Computed values

In2TeS4 (C2/m), -2.25% biaxial strain in the (001) plane, other dimensions held by rVV10 -> lowest optical phonon at the zone centre (negative if imaginary) 29.61 cm⁻¹